1. CoMo in P4/mmm: PBEsol+DMFT computed band gap Eg 0.00 eV
2. dimanganese boride (Mn₂B) in I4/mcm, +2% (100) biaxial strain: HSEsol DOS near EF (about ±0.2 eV) 0.486 states/eV per atom, strain energy 13.49 meV atom⁻¹, mean in-plane stress σ∥ (positive = tensile) 12.81 GPa
3. cubic boron monoarsenide, shear strain of +2.25% between the [110] and [001] directions: GAM strain energy 3.444 meV atom⁻¹, shear component of the stress tensor 3.566 GPa
4. Au₂BaPd in R-3m: r2SCAN+SOC DOS near EF (about ±0.2 eV) 0.504 states/eV per atom, ⟨vF⟩ 5.898 10⁵ m/s
5. FeRuTaZn in F-43m: r2SCAN meta-GGA (remark: without LO-TO splitting) highest-frequency Γ mode without LO–TO splitting 225 1/cm
6. AuBrO₂Sr₂ in R-3m: TASK (remark: doubtful) directional harmonic mean hole mass ⟨1/mh*⟩⁻¹ 6.960 m₀
7. YCoIn2 in Cmcm: r2SCAN meta-GGA computed band gap Eg 0.00 eV
8. AuCNS in R3m: r2SCAN meta-GGA volume per atom 21.2 Å3/atom